| Crystal | Case | Method | Remark | Mean defect-induced chemical shift of the carbon 1s binding energy (initial state, 3 atoms at 2.0 Å from the defect centre) [eV] | C 1s ΔBE due to the defect (initial state, single atom, r = 2.3 Å from the defect centre) [eV] | Mean defect-induced chemical shift of the silicon 2p binding energy (initial state, 3 atoms at 3.0 Å from the defect centre) [eV] | C 1s ΔBE due to the defect (initial state, single atom, r = 3.0 Å from the defect centre) [eV] | Initial-state ΔBE(Si 2p) due to the defect (avg. of 4 atoms, lower ΔBE of 2 site types 3.1 Å from defect center) [eV] | Defect-induced Si 2p XPS binding energy shift in the initial-state approximation, averaged over the 2 atoms forming the higher-valued of 2 sets located 3.1 Å from the center of the defect [eV] |
|---|---|---|---|---|---|---|---|---|---|
| 4H-SiC slab with SiO2-covered polar surfaces | Si vacancy with added 3 H (charge -1; 3.4 Å into the 4H-SiC from the interface at the Si face (0001) of 4H-SiC; nearest its centre are H at 1.0 Å, H at 1.0 Å and H at 1.0 Å) in a stack | PBEsol on HSE06 geometries | atoms' shifts narrowly missed their lab check; one small model of the interface | -0.75 | -1.91 | -0.40 | -0.18 | -0.48 | -0.45 |